DFT results

Task: estimate the r²SCAN result for GaGe (F-43m).
Answer: DOS within ~0.2 eV of EF 0.565 states/eV per atom, Fermi-surface average of vF 7.917 10⁵ m/s, elastic tensor component C11 56.97 GPa, elastic tensor component C12 59.45 GPa and elastic tensor component C44 4.07 GPa

Task: estimate the r²SCAN result for TaMoC2 (P-6m2).
Answer: elastic tensor component C13 155.2 GPa, elastic tensor component C33 829.3 GPa, elastic tensor component C44 158.1 GPa, polycrystalline Poisson's ratio ν (Hill average) 0.262, polycrystalline longitudinal sound velocity 7.119 km s⁻¹ and vt (polycrystal) 4.043 km s⁻¹

Q: What does r²SCAN give for Sc3SiCP2N (Pm)?
A: The cell volume per atom is 15.7 Å³ per atom.

Task: estimate the PBEsol+SOC result for ReO3 (P6/mmm) (on the lattice of WO3).
Answer: DOS within ~0.2 eV of EF 0.212 states/eV per atom and Fermi-surface average of vF 6.818 10⁵ m/s

Task: estimate the MACE-MPA-0 (machine-learned potential) result for Li3AgI4 (Pc).
Answer: incompressibility 15 GPa

Q: What does GGA-PBEsol give for DyCu2Pb (Fm-3m)?
A: The formation energy per atom is -0.20 eV per atom.

Task: estimate the HLE17 result for SbSeBr (P3m1) (P3m1 order with 12% unlike pairs).
Answer: theoretical E_gap 0.00 eV
Measurements on SbSeBr (SbSI type, Pnma) find a band gap of 1.84 eV.

Q: What does AM05 give for CsHgTlCl6 (P312) (+2% uniaxial strain along [11-20])?
A: The electron effective mass m* is 0.89 m0.